DFT results

With DFT-r2SCAN, we obtain for the (001) surface of epsilon-Cu3Sb (Pmmn) a ΔE_F* (r2SCAN) of -0.271 eV.
Calculations on Fe5Al3B2 (P4/mbm) with DFT-r2SCAN yield a shear modulus of elasticity of 56 GPa and a modulus of elasticity in tension of 150 GPa.
With r2SCAN+rVV10, we obtain for rhombohedral As2GeTe4 (R-3m, No. 166) a calculated energy gap of 0.25 eV.
With r2SCAN+rVV10, we obtain for rhombohedral thallium bismuth selenide (R-3m, No. 166) an elongation of the equilibrium morphology of 1, a Wulff shape flatness of 1.231, a percentage of total facet area from the dominant form in the equilibrium morphology of 33 %, a mean surface energy of the equilibrium morphology of 0.40 J m⁻², a formation energy of a 5-nanometer particle of -0.411 eV per atom and a sphericity (Wulff construction) of 0.93.